Computed values

* Fe11O12 (P-1, #2): r2SCAN+U+rVV10 average volume per atom 10.2 A^3/atom
* BaSrCuSi (Amm2): DFT (r2SCAN) average volume per atom 30.3 A^3/atom